| compound | space group | theory | remark | enthalpy of mixing ΔH_mix from the R-3m end members FePt4 and NiPt4 [meV per atom] |
|---|---|---|---|---|
| FeNiPt8 | P2/m, #10 | optB86b-vdW | doubtful: it includes the strain energy of another functional's geometry | -13.84 |